First-principles data

Within DFT (r2SCAN), an In atom (bonded to 5 O; 3.26 Å from the defect) at interstitial H (charge -1; as a hydroxyl; nearest metals Zn at 2.4 Å, Ga at 2.4 Å, In at 2.6 Å, In at 2.8 Å and Zn at 3.0 Å) in amorphous oxide with a metal composition of In:Ga:Zn = 2:1:3 (remark: not checked against measurements; a learned potential made the glass; metals trap two of the electrons, and in HSE06 such forms are almost never as stable as charge +1; without the cell's charged background, about 0.2 eV higher per unit of positive charge; with the core hole its sign may differ) is found to have an initial-state In 1s binding-energy shift (relative to its element's mean in the defect-free film) of 0.27 eV and an initial-state In 1s binding-energy shift (relative to the same atom without the defect) of 0.22 eV.
An In atom (neighbours O at 2.04, 2.07, 2.14, 2.18 and 2.38 Å; nearest metal Ga at 2.91 Å; 3.25 Å from the defect) at an O vacancy (charge +2; the missing O was bonded to 1 In and 2 Ga; nearest metals Ga at 2.1 Å, Ga at 2.4 Å, Ga at 2.8 Å, In at 3.2 Å and Ga at 3.4 Å) in a-InGaO (In:Ga = 1:2) was studied in DFT (r2SCAN) (remark: not checked against measurements; a learned potential made the glass; includes a lasting rearrangement of the glass; without the cell's charged background, about 0.2 eV higher per unit of positive charge; with the core hole its sign may differ), where its initial-state In 1s binding-energy shift (relative to its element's mean in the defect-free film) equals 0.41 eV and its initial-state In 1s binding-energy shift (relative to the same atom without the defect) equals 0.32 eV.
An In atom (with a share of the trapped electrons; neighbours O at 2.09, 2.23, 2.23 and 2.42 Å; nearest metal Zn at 2.74 Å; 4.04 Å from the defect) at interstitial H (charge -1; as a hydroxyl; nearest metals Zn at 2.2 Å, In at 2.4 Å, Zn at 2.4 Å, Zn at 2.7 Å and Zn at 3.0 Å) in amorphous oxide with a metal composition of In:Ga:Zn = 1:1:2 was studied in DFT (r2SCAN) (remark: not checked against measurements; a learned potential made the glass; it may ionize in a larger cell; metals trap two of the electrons, and in HSE06 such forms are almost never as stable as charge +1; without the cell's charged background, about 0.2 eV higher per unit of positive charge; with the core hole its sign may differ), where its initial-state In 1s binding-energy shift (relative to its element's mean in the defect-free film) equals 0.13 eV and its initial-state In 1s binding-energy shift (relative to the same atom without the defect) equals -0.08 eV.
Within DFT (r2SCAN), an In atom (bonded to 6 O; 3.75 Å from the defect) at an O vacancy holding one H (charge -1; as H on metal; the missing O was bonded to 1 In and 3 Zn; nearest metals Zn at 1.7 Å, Zn at 1.9 Å, In at 2.1 Å, Zn at 2.6 Å and Zn at 2.9 Å) in a-InZnO (In:Zn = 1:5) (remark: not checked against measurements; a learned potential made the glass; it may ionize in a larger cell; metals trap two of the electrons, and in HSE06 such forms are almost never as stable as charge +1; without the cell's charged background, about 0.2 eV higher per unit of positive charge; with the core hole its sign may differ) is found to have an initial-state In 1s binding-energy shift (relative to its element's mean in the defect-free film) of 0.09 eV and an initial-state In 1s binding-energy shift (relative to the same atom without the defect) of 0.09 eV.
An In atom (bonded to 5 O; 3.58 Å from the defect) at an O vacancy (charge +2; the missing O was bonded to 2 In and 1 Zn; nearest metals Zn at 2.2 Å, In at 2.3 Å, In at 2.9 Å, Ga at 3.0 Å and In at 3.6 Å) in amorphous oxide with a metal composition of In:Ga:Zn = 10:1:1 was studied in DFT (r2SCAN) (remark: not checked against measurements; a learned potential made the glass; without the cell's charged background, about 0.2 eV higher per unit of positive charge; with the core hole its sign may differ), where its initial-state In 1s binding-energy shift (relative to its element's mean in the defect-free film) equals -0.20 eV and its initial-state In 1s binding-energy shift (relative to the same atom without the defect) equals -0.13 eV.
An In atom (neighbours O at 2.10, 2.10, 2.12, 2.24 and 2.26 Å; nearest metal Ga at 3.18 Å; 2.59 Å from the defect) at interstitial H (charge +1; as a hydroxyl; nearest metals In at 2.6 Å, In at 2.6 Å, In at 2.8 Å, Ga at 2.8 Å and Ga at 3.0 Å) in a-InGaO (In:Ga = 2:1) was studied in DFT (r2SCAN) (remark: not checked against measurements; a learned potential made the glass; without the cell's charged background, about 0.2 eV higher per unit of positive charge; with the core hole its sign may differ), where its initial-state In 1s binding-energy shift (relative to its element's mean in the defect-free film) equals 0.51 eV and its initial-state In 1s binding-energy shift (relative to the same atom without the defect) equals 0.44 eV.
Within DFT (r2SCAN), an In atom (neighbours O at 2.11, 2.12, 2.13 and 2.25 Å; H at 1.82 Å; nearest metal Zn at 3.19 Å; 1.82 Å from the defect) at an O vacancy holding one H (charge +1; as H on metal; the missing O was bonded to 4 In; nearest metals In at 1.9 Å, In at 2.4 Å, In at 2.4 Å, In at 2.8 Å and Zn at 3.5 Å) in amorphous In-Zn oxide (In:Zn = 2:1) (remark: not checked against measurements; a learned potential made the glass; without the cell's charged background, about 0.2 eV higher per unit of positive charge; with the core hole its sign may differ) is found to have an initial-state In 1s binding-energy shift (relative to its element's mean in the defect-free film) of 0.11 eV and an initial-state In 1s binding-energy shift (relative to the same atom without the defect) of 0.36 eV.
An In atom (bonded to 5 O; to 6 O without the defect; 2.97 Å from the defect) at an O vacancy holding one H (charge -1; as H on metal; the missing O was bonded to 1 In, 2 Ga and 1 Zn; nearest metals Ga at 1.6 Å, Ga at 1.8 Å, Zn at 2.5 Å, In at 2.8 Å and Ga at 3.3 Å) in amorphous In-Ga-Zn oxide (In:Ga:Zn = 2:3:1) was studied in DFT (r2SCAN) (remark: not checked against measurements; a learned potential made the glass; metals trap two of the electrons, and in HSE06 such forms are almost never as stable as charge +1; without the cell's charged background, about 0.2 eV higher per unit of positive charge; with the core hole its sign may differ), where its initial-state In 1s binding-energy shift (relative to its element's mean in the defect-free film) equals -0.03 eV and its initial-state In 1s binding-energy shift (relative to the same atom without the defect) equals 0.24 eV.
Within DFT (r2SCAN), an In atom (bonded to 5 O; 3.51 Å from the defect) at an O vacancy holding one H (charge -1; as H on metal; the missing O was bonded to 2 In and 2 Ga; nearest metals Ga at 1.9 Å, In at 2.1 Å, In at 2.2 Å, Ga at 2.3 Å and Ga at 3.6 Å) in a-InGaO (In:Ga = 1:1) (remark: not checked against measurements; a learned potential made the glass; metals trap two of the electrons, and in HSE06 such forms are almost never as stable as charge +1; without the cell's charged background, about 0.2 eV higher per unit of positive charge; with the core hole its sign may differ) is found to have an initial-state In 1s binding-energy shift (relative to its element's mean in the defect-free film) of -0.42 eV and an initial-state In 1s binding-energy shift (relative to the same atom without the defect) of -0.08 eV.
Within DFT (r2SCAN), an In atom (neighbours O at 2.10, 2.14, 2.32, 2.33 and 2.44 Å; H at 1.85 Å; nearest metal In at 3.15 Å; 1.85 Å from the defect) at an O vacancy holding one H (charge +1; as H on metal; the missing O was bonded to 3 In; nearest metals In at 2.1 Å, In at 2.3 Å, In at 2.5 Å, In at 3.1 Å and In at 3.2 Å) in amorphous oxide with a metal composition of In:Ga:Zn = 4:1:1 (remark: not checked against measurements; a learned potential made the glass; without the cell's charged background, about 0.2 eV higher per unit of positive charge; with the core hole its sign may differ) is found to have an initial-state In 1s binding-energy shift (relative to its element's mean in the defect-free film) of 0.49 eV and an initial-state In 1s binding-energy shift (relative to the same atom without the defect) of 0.44 eV.
Within DFT (r2SCAN), an In atom (with a share of the trapped electrons; neighbours O at 2.11, 2.17, 2.21 and 2.54 Å; nearest metal Zn at 2.73 Å; 1.75 Å from the defect) at an O vacancy with one H 3.2 Å away (charge -1; as H on metal; the missing O was bonded to 3 In and 1 Ga; the metals nearest to the vacant site are Zn at 1.4 Å, In at 1.8 Å, In at 2.3 Å, Ga at 3.0 Å and Ga at 3.5 Å) in InGaZnO4 (amorphous, low density, 5.53 g/cm³) (remark: not checked against measurements; a learned potential made the glass; metals trap two of the electrons, and in HSE06 such forms are almost never as stable as charge +1; includes a lasting rearrangement of the glass; without the cell's charged background, about 0.2 eV higher per unit of positive charge; with the core hole its sign may differ) is found to have an initial-state In 1s binding-energy shift (relative to its element's mean in the defect-free film) of 0.30 eV and an initial-state In 1s binding-energy shift (relative to the same atom without the defect) of 0.41 eV.
Within DFT (r2SCAN), an In atom (bonded to 5 O; 3.85 Å from the defect) at an O vacancy holding one H (charge -1; as H on metal; the missing O was bonded to 1 Ga and 2 Zn; nearest metals Zn at 1.4 Å, Ga at 1.8 Å, Zn at 2.0 Å, Zn at 3.4 Å and In at 3.6 Å) in amorphous In-Ga-Zn oxide (In:Ga:Zn = 1:1:4) (remark: not checked against measurements; a learned potential made the glass; it may ionize in a larger cell; metals trap two of the electrons, and in HSE06 such forms are almost never as stable as charge +1; without the cell's charged background, about 0.2 eV higher per unit of positive charge; with the core hole its sign may differ) is found to have an initial-state In 1s binding-energy shift (relative to its element's mean in the defect-free film) of 0.09 eV and an initial-state In 1s binding-energy shift (relative to the same atom without the defect) of -0.04 eV.
Within DFT (r2SCAN), an In atom (bonded to 6 O; 3.95 Å from the defect) at an O vacancy with one H 2.4 Å away (charge -1; as H on metal; the missing O was bonded to 2 In and 2 Zn; the metals nearest to the vacant site are In at 1.8 Å, Zn at 2.2 Å, In at 2.4 Å, Zn at 2.4 Å and Zn at 3.5 Å) in a-InZnO (In:Zn = 1:2) (remark: not checked against measurements; a learned potential made the glass; it may ionize in a larger cell; metals trap two of the electrons, and in HSE06 such forms are almost never as stable as charge +1; without the cell's charged background, about 0.2 eV higher per unit of positive charge; with the core hole its sign may differ) is found to have an initial-state In 1s binding-energy shift (relative to its element's mean in the defect-free film) of -0.03 eV and an initial-state In 1s binding-energy shift (relative to the same atom without the defect) of 0.01 eV.
An In atom (with a share of the trapped electrons; neighbours O at 2.14, 2.19, 2.22 and 2.32 Å; nearest metal In at 2.96 Å; 2.68 Å from the defect) at interstitial H (charge -1; as a hydroxyl; nearest metals Ga at 2.4 Å, In at 2.6 Å, In at 2.7 Å, In at 2.8 Å and In at 2.9 Å) in a-InGaO (In:Ga = 3:1) was studied in DFT (r2SCAN) (remark: not checked against measurements; a learned potential made the glass; metals trap two of the electrons, and in HSE06 such forms are almost never as stable as charge +1; includes a lasting rearrangement of the glass; without the cell's charged background, about 0.2 eV higher per unit of positive charge; with the core hole its sign may differ), where its initial-state In 1s binding-energy shift (relative to its element's mean in the defect-free film) equals 0.30 eV and its initial-state In 1s binding-energy shift (relative to the same atom without the defect) equals 0.69 eV.
Within DFT (r2SCAN), an In atom (bonded to 6 O; 2.52 Å from the defect) at interstitial H (charge -1; as a hydroxyl; nearest metals Zn at 2.4 Å, Zn at 2.4 Å, Zn at 2.5 Å, In at 2.5 Å and In at 3.1 Å) in a-InZnO (In:Zn = 5:1) (remark: not checked against measurements; a learned potential made the glass; metals trap two of the electrons, and in HSE06 such forms are almost never as stable as charge +1; includes a lasting rearrangement of the glass; without the cell's charged background, about 0.2 eV higher per unit of positive charge; with the core hole its sign may differ) is found to have an initial-state In 1s binding-energy shift (relative to its element's mean in the defect-free film) of 0.06 eV and an initial-state In 1s binding-energy shift (relative to the same atom without the defect) of 0.17 eV.
Within DFT (r2SCAN), an In atom (with a share of the trapped electrons; neighbours O at 2.09, 2.11 and 2.25 Å; nearest metal Zn at 2.56 Å; 2.18 Å from the defect) at an O vacancy holding one H (charge -1; as H on metal; the missing O was bonded to 2 In, 1 Ga and 1 Zn; nearest metals Ga at 2.1 Å, In at 2.2 Å, Zn at 2.2 Å, In at 2.4 Å and Zn at 3.2 Å) in amorphous oxide with a metal composition of In:Ga:Zn = 1:3:2 (remark: not checked against measurements; a learned potential made the glass; it may ionize in a larger cell; metals trap two of the electrons, and in HSE06 such forms are almost never as stable as charge +1; without the cell's charged background, about 0.2 eV higher per unit of positive charge; with the core hole its sign may differ) is found to have an initial-state In 1s binding-energy shift (relative to its element's mean in the defect-free film) of -0.36 eV and an initial-state In 1s binding-energy shift (relative to the same atom without the defect) of -0.05 eV.